Computed values

Nb2SrBaO6 [Fm-3m] / DFT-HSE06 / average volume per atom 13.3 Å3/atom
Pd2TiMg [Immm] / DFT-r2SCAN / average volume per atom 15.6 Å3/atom
Al4BAs5 [R3m] / DFT-PBEsol (remark: without LO-TO splitting) / ω_max(Γ) 623 1/cm
Ga3In2As2Sb3 [R3m], (10-10) biaxial strain, ε = -1% / DFT-PBEsol / average volume per atom 28.1 Å3/atom
TiGe2O6 [P-31m] / r2SCAN+D3(BJ) / directionally averaged hole effective mass (harmonic mean) 1.064 m0
TiW2MoSi8 [Cmmm] / optB86b-vdW / average volume per atom 13.7 Å3/atom
Sr2K2NiO2Te2 [I4/mmm] / PBEsol+U (remark: not the ground state) / total magnetic moment per atom 0.22 μB/atom
AgTiZr2 [P4/mmm], constrained to the Zr2TiCu lattice / WC (remark: doubtful) / ⟨vF⟩ 3.069 10⁵ m/s
Ir6RuTi [P4/mmm] / AM05 / average DOS within approximately ±0.2 eV of the Fermi level 0.819 states/eV per atom
AgCuRbFrTe2 [C2/m] / DFT-PBEsol / E_f -0.55 eV/atom
AuYO2 [R-3m] / SCAN+rVV10 / E_f -2.54 eV/atom
InTeS [Cmcm], at a pressure of 1.5 GPa / DFT-PBEsol / first-shell Te bond distance (max.) 2.949 Å / dilatation ΔV/V -3.081 %